Simulation summary

Calculations on Na/Pd(111) (single adatom) with r²SCAN+rVV10 (remark: this method missed its lab check on barriers; the slab's magnetism may be an artefact) yield a lowest hopping diffusion barrier of 0.020 eV.

With GGA-PBEsol, we obtain for Pd/Ti(0001) (single adatom) (remark: the same calculation in r2SCAN+rVV10 missed its lab check on barriers; the program warned about an electronic state) a lowest hopping diffusion barrier of 0.218 eV.

Calculations on a lone Cr adatom on the H-terminated 4H-SiC(0001) surface, one H per top-layer Si with r²SCAN+rVV10 (remark: this method missed its lab check on barriers; the search for paths was incomplete; a saddle lies slightly off the traced path) yield a lowest hopping diffusion barrier of 0.032 eV.

With RPBE, we obtain for W/Zn(2 ML)/Cu(111) (single adatom, pseudomorphic film) (remark: not checked against measurements; the adatom is metastable, as it's lower once it enters or rearranges the surface; functionals disagree on its spin; the added element's arrangement is assumed) a lowest hopping diffusion barrier of 0.907 eV.

Calculations on Pt on 1L 1T-SnS₂ (one adsorbed atom) with r²SCAN+rVV10 (remark: this method missed its lab check on barriers) yield a lowest hopping diffusion barrier of 1.836 eV.

With RPBE, we obtain for a single Ag atom adsorbed on Ru(0001) at a biaxial strain of −3% (remark: not checked against measurements) a lowest hopping diffusion barrier of 0.051 eV.

With RPBE, we obtain for an individual H atom on an uncovered ZrN(100) substrate (remark: the same calculation in r2SCAN+rVV10 missed its lab check on barriers; the program warned about an electronic state) a lowest hopping diffusion barrier of 0.332 eV.

Calculations on a single Ta atom adsorbed on the pristine β-Si₃N₄(0001) surface with HSE06//r²SCAN+rVV10 (remark: the same calculation in r2SCAN+rVV10 missed its lab check on barriers; the surface is metastable, as it has a lower form) yield a lowest hopping diffusion barrier of 3.305 eV.

With RPBE, we obtain for Ir/Zn(0001) (single adatom) (remark: the same calculation in r2SCAN+rVV10 missed its lab check on barriers; the adatom is metastable, as it's lower once it enters or rearranges the surface; the adatom is partly embedded, or the surface buckles under it) a lowest hopping diffusion barrier of 0.760 eV.

With GGA-PBEsol, we obtain for the Ta monomer on monolayer MoSe₂ (remark: the same calculation in r2SCAN+rVV10 missed its lab check on barriers; a closer site of lower spin may have been missed; the adatom is metastable, as it's lower once it enters or rearranges the surface; it may sink or react before it hops) a lowest hopping diffusion barrier of 0.792 eV.

Calculations on Pb on 1L 1T-ZrS₂ (one adsorbed atom) with r²SCAN+rVV10 (remark: this method missed its lab check on barriers; may depend on the cell and k-mesh) yield a lowest hopping diffusion barrier of 0.406 eV.

Calculations on Sb/W(100) (single adatom) with RPBE (remark: the same calculation in r2SCAN+rVV10 missed its lab check on barriers) yield a lowest hopping diffusion barrier of 1.041 eV and an Ea for hopping along the second-fastest diffusion direction of 1.214 eV.